1. IrPd2 [Pnma, no. 62], using the CoPd2 cell parameters: PBEsol nearest-neighbor distance averaged over all atoms 2.624 Å, mean Ir-site bond distance (CN = 12) 2.660 Å
2. Mg2Hg2ZnS5 [R3m, no. 160]: PBEsol formation enthalpy -0.77 eV/atom
3. PbMgSeTe [P2/m, no. 10]: r²SCAN theoretical lowest direct band-gap energy E_dir 0.760 eV
4. C6H6O7 [P2_12_12_1, no. 19], under an applied pressure of 0.5 GPa: GW (G₀W₀@r²SCAN) theoretical lowest direct band-gap energy E_dir 8.050 eV
5. Sn8TeO7 [Cm]: r²SCAN+rVV10 theoretical lowest direct band-gap energy E_dir 1.485 eV
6. In2Al6P5As3 [P3m1]: PBEsol atomic volume 22.5 A^3/atom
7. B7NP6 [I-4m2, no. 119], +3% biaxial strain parallel to (001): HSE06 theoretical band gap 1.26 eV
8. Ta2Mo2S7Te [P3m1, no. 156]: vdW-DF3-opt1 formation enthalpy -1.03 eV/atom